Computed values

We ran PBEsol on HSE06 geometries on C on O's site next to Si on Al's site in α-Al2O3 (space group R-3c) (charge +1, spin 1, about C1 symmetry, nucleus: Al with 5 O at 1.83 to 2.03 Å and 1 C at 2.14 Å, 2.14 Å from the atom with the most spin) and found that its aluminum-27 nuclear quadrupole coupling eQV_zz/h is 3.21 MHz and its Voronoi atomic spin population ρ is 0.039 electrons.

We ran r2SCAN on HSE06 geometries on the (Ca(Al) + S(N)) complex in w-AlN (charge +1, spin 1/2, about Cs symmetry, nucleus: Al with 4 N at 1.87 to 1.90 Å, 4.51 Å from the atom with the most spin, mean of 2 alike) and found that its aluminum-27 nuclear quadrupole coupling eQV_zz/h is -2.91 MHz and its Voronoi atomic spin population ρ is 0.005 electrons.